Calculated properties

r²SCAN+D4 run on triclinic ordered SiSe₀.₈₇₅S₀.₁₂₅ (No. 2) finished: B0 = 26 GPa